First-principles data

Q: What does PBEsol give for Al2 Mg1 O24 Si10 (P1)?
A: The shear modulus μ is 20 GPa and the Young modulus is 43 GPa.